First-principles data

compound  case  theory  remark  thermochemical threshold energy at 0 K [eV]
the gas-phase dissociative ionization e⁻ + MoCl3(OMe) → MoCl3 + OCH3⁺ (rearranged) + 2 e⁻  -  r2SCAN-D4//ωB97X-D3(BJ)  not checked against measurements  10.76
gas-phase dissociative electron attachment e⁻ + InMe2(NSi2H6) → InMe2 + NSi2H6⁻  -  r2SCAN-D4//ωB97X-D3(BJ)  not checked against measurements  0.57
gas-phase dissociative ionization e⁻ + AcOtBu → (CH3)3COC(O)CH2 + H⁺ + 2 e⁻  parent molecule: tert-butyl acetate  ωB97M-V//ωB97X-D3(BJ)  -  17.64
gas-phase ion-pair formation e⁻ + Ni(C2Me2)(CO)2 → Ni(CO)2⁻ + MeC≡CMe⁺ + e⁻  C2Me2: 2-butyne  B2GP-PLYP-D3(BJ)//ωB97X-D3(BJ)  not checked against measurements; the double hybrid and the other functionals disagree; spin-contaminated  12.35
the gas-phase dissociative ionization e⁻ + BaH2 → BaH⁺ + H + 2 e⁻  -  ωB97M-V//ωB97X-D3(BJ)  not checked against measurements  7.21
the gas-phase dissociative electron attachment e⁻ + Si(NMe2)(OMe) → Si(NMe2)⁻ + OCH3  -  B2GP-PLYP-D3(BJ)//ωB97X-D3(BJ)  not checked against measurements; a ground state's spin is unsure  4.49
gas-phase dissociative electron attachment e⁻ + InMe(OH) → InMe + OH⁻  -  CCSD(T)//ωB97X-D3(BJ)  not checked against measurements  0.65
gas-phase dissociative ionization e⁻ + SiH3(NMe2) → SiH3⁺ + NMe2 + 2 e⁻  -  ωB97M-V//ωB97X-D3(BJ)  not checked against measurements  11.81
gas-phase dissociative electron attachment e⁻ + AuMe(PH3) → AuMe⁻ + PH3  -  ωB97M-V//ωB97X-D3(BJ)  not checked against measurements  0.88
the gas-phase dissociative ionization e⁻ + GeBr3I → GeBr2I⁺ + Br + 2 e⁻  -  ωB97M-V//ωB97X-D3(BJ)  not checked against measurements  10.88
the gas-phase dissociative ionization e⁻ + CuCp(CNMe) → CuCp⁺ + CNMe + 2 e⁻  CNMe: methyl isocyanide  PBE0-D3(BJ)//ωB97X-D3(BJ)  not checked against measurements  9.70
dipolar dissociation (DD) channel e⁻ + Os(OH)₃ → [OH]⁻ + [Os(OH)₂]⁺ + e⁻ (gas phase)  -  ωB97M-V//ωB97X-D3(BJ)  not checked against measurements; includes a large, rough spin-orbit shift; a ground state's spin is unsure  9.80
gas-phase ion-pair formation e⁻ + Hdmpd → (CH3)2CCHCCH2⁺ + CH3⁻ + e⁻  parent molecule: 2,4-dimethyl-1,3-pentadiene  PBE0-D3(BJ)//ωB97X-D3(BJ)  not checked against measurements  10.22
gas-phase dissociative electron attachment e⁻ + SiMe3(nPr) → SiMe3 + nPr⁻  -  CCSD(T)//ωB97X-D3(BJ)  not checked against measurements  3.84
gas-phase electron-impact dissociative ionization e + RuF₂(CO) → RuF(CO)⁺ + F + 2e  -  CCSD(T)//ωB97X-D3(BJ)  not checked against measurements; a ground state's spin is unsure  13.05
gas-phase ion-pair formation e⁻ + GeF4(thf) → GeF4⁻ + THF⁺ + e⁻  thf: tetrahydrofuran  PBE0-D3(BJ)//ωB97X-D3(BJ)  not checked against measurements  8.09
gas-phase dissociative electron attachment e⁻ + FeCp → Fe⁻ + Cp  -  CCSD(T)//ωB97X-D3(BJ)  not checked against measurements; a ground state's spin is unsure  2.79
dissociative ionization of gaseous In(SH)₃ to In(SH)₂⁺ + SH + 2e⁻ by electron impact  -  B2GP-PLYP-D3(BJ)//ωB97X-D3(BJ)  not checked against measurements  10.16
electron-impact fragmentation of Rh(CO)(PH₃) gas into the anion Rh(CO)⁻ and the cation PH₃⁺  -  PBE0-D3(BJ)//ωB97X-D3(BJ)  not checked against measurements  10.01
gas-phase dissociative ionization e⁻ + AlCl3(NHMe2) → AlCl3 + HNMe2⁺ + 2 e⁻  -  r2SCAN-D4//ωB97X-D3(BJ)  not checked against measurements  9.79
gas-phase dissociative ionization e⁻ + ScCp3 → ScCp2 + Cp⁺ + 2 e⁻  -  PBE0-D3(BJ)//ωB97X-D3(BJ)  not checked against measurements  11.15
dipolar dissociation (DD) channel e⁻ + MgCl(OH) → [OH]⁻ + [MgCl]⁺ + e⁻ (gas phase)  -  PBE0-D3(BJ)//ωB97X-D3(BJ)  not checked against measurements  10.62
the gas-phase dissociative electron attachment e⁻ + SnCl2(OH) → SnCl(OH)⁻ + Cl  -  ωB97M-V//ωB97X-D3(BJ)  not checked against measurements  0.71
the gas-phase dissociative electron attachment e⁻ + MoO2FCl → MoO2F⁻ + Cl  -  PBE0-D3(BJ)//ωB97X-D3(BJ)  not checked against measurements  2.11